Within MACE-MPA-0+D3(BJ) (machine-learned potential), rhombohedral BeSnAs$_{2}$(11$\bar{2}$0) surface (R3m, No. 160) (thickness t = 6.0 Å) is found to have a surface energy of 0.8 J/m2. YGaO3 (R-3c) was studied in PW91, where its volume equals 11 Å³/atom. monoclinic ordered Zr$_{0.5}$Ti$_{0.5}$O$_{2}$(001) surface (P2$_{1}$, No. 4) (thickness t = 15.4 Å) was studied in DFT (PBE), where its electron affinity equals 1.6 eV. Within DFT (PBE), rhombohedral ordered Mg$_{0.6}$Zn$_{0.4}$O (R$\bar{3}$m, No. 166) is found to have a lattice constant a of 6.062 Å and a lattice constant c of 37.09 Å. Within r2SCAN+D3(BJ), a freestanding sheet of monoclinic ordered Hf$_{0.5}$Zr$_{0.5}$S$_{2}$ (C2/m, No. 12) (1-layer-thick film) is found to have a computed smallest direct gap of 1.544 eV. Within PET-OMat-S (machine-learned potential), a neutral $\mathrm{Mo_{Te}}$ center (site 3 of 4) in orthorhombic ordered W$_{0.25}$Mo$_{0.75}$Te$_{2}$ (Pmm2, No. 25) (24-atom supercell, referenced to the pure elements) (remark: doubtful: it includes the strain energy of another functional's geometry) is found to have a formation energy of 4.0 eV. The (001) surface of BaLa2ZrO6 (P21/c) (6.0 Å film) was studied in DFT (PBEsol), where its computed smallest direct gap equals 2.874 eV. A freestanding sheet of MgZnBrCl$_{3}$ was studied in PET-OMAD-S (machine-learned potential), where its energy of mixing from MgZnBr4 and MgZnCl4 as such sheets equals -2.145 meV/atom.